crystal; space group; system; functional; remark; hole effective mass m_h* harmonically averaged over directions [mₑ]
Li2 Nb1 O6 V1; R3; at the lattice parameters of Li2TaNbO6; DFT (PBEsol); -; 2.393
germanium dioxide (GeO2); P6_3/mmc; -; DFT (PBE); doubtful; 2.115